DFT results

| Compound | Case | Method | Remark | Relaxation volume [Å3] |
|---|---|---|---|---|
| Au | Ag-vacancy complex, most stable configuration on the diffusion path | PBEsol | a rival form or path lies close; this method missed its lab check | -7.2 |